DFT results

1. ErY3Cu4Ge4 (P3m1, #156): r2SCAN+rVV10 (remark: 4f moments left out) net spin moment 0.00 μB per atom
2. Ni2Pd3Au (Amm2, #38): r²SCAN (remark: the magnetic order is undecided) net spin moment 0.43 μB per atom
3. Fe4Pt3Ga (I4/mmm, #139): r²SCAN net spin moment 1.60 μB per atom
4. Ta6MnCo9Si2 (P-3m1, #164): r²SCAN net spin moment 0.03 μB per atom
5. BiSc2Se5 (P-1, #2): r2SCAN+rVV10 net spin moment 0.00 μB per atom
6. Ba2SrSiO (Pnma, #62): r2SCAN+rVV10 net spin moment 0.00 μB per atom
7. Ti3Mn5Al (C2/m, #12): r²SCAN net spin moment 0.32 μB per atom
8. Ni2B (Fddd, #70): r²SCAN net spin moment 0.00 μB per atom
9. CrOsO4 (Pnc2, #30): r²SCAN net spin moment 0.00 μB per atom
10. DyNiPtO4 (Pnma, #62): r2SCAN+U (remark: 4f moments left out; the magnetic order is undecided) net spin moment 0.43 μB per atom
11. SrAuSF (Cmme, #67): r²SCAN net spin moment 0.00 μB per atom
12. Y2Cu5Bi (P-6m2, #187): r²SCAN net spin moment 0.00 μB per atom
13. orthorhombic YbFeO3: r²SCAN (remark: the magnetic order is undecided) net spin moment 0.00 μB per atom; vs experimental value: saturation moment per atom = 0.009 μB (orthoferrite, in a saturating field, weak ferromagnetic moment of canted antiferromagnet)
14. BaBi (P-62m, #189): r²SCAN net spin moment 0.00 μB per atom
15. Be4AlHC2O (P6_3mc, #186): r²SCAN net spin moment 0.00 μB per atom
16. Li3Pd12CuB2 (Cm, #8): r²SCAN net spin moment 0.00 μB per atom
17. Cs3AuPb2Sn2 (Pmmn, #59): r2SCAN+rVV10 net spin moment 0.00 μB per atom
18. TiSiH (Cmcm): r²SCAN net spin moment 0.00 μB per atom
19. V2NiCu (P2_1/m, #11): r²SCAN net spin moment 0.00 μB per atom
20. MgCu3ZnSi (R3m, #160): r²SCAN net spin moment 0.00 μB per atom
21. Ti4Mn4Al (R-3, #148): GGA-PBEsol net spin moment 0.31 μB per atom
22. TaFeC (P4/mmm, #123): r²SCAN net spin moment 0.00 μB per atom
23. La3YSc3AlO12 (P1): r²SCAN net spin moment 0.00 μB per atom
24. CuW2O6 (Pmma, #51): r²SCAN net spin moment 0.00 μB per atom
25. Li4Ni3Sn3Nb2O16 (Cm, #8): r2SCAN+U net spin moment 0.00 μB per atom
26. Mn3AlC2 (P6_3/mmc, #194): r²SCAN net spin moment 0.00 μB per atom
27. GeSb4S4 (P-3m1, #164): r2SCAN+rVV10 net spin moment 0.00 μB per atom
28. AlCrO4F (P212121): r2SCAN+rVV10 net spin moment 0.00 μB per atom
29. CTeO5 (C2/m, #12): r2SCAN+rVV10 net spin moment 0.00 μB per atom
30. ZrTi2C (C2/m, #12): r²SCAN net spin moment 0.00 μB per atom
31. TaW2N5 (P2_1/c, #14): r²SCAN net spin moment 0.00 μB per atom
32. Cu3FeIn2Te6 (P-4m2, #115): r2SCAN+rVV10 net spin moment 0.00 μB per atom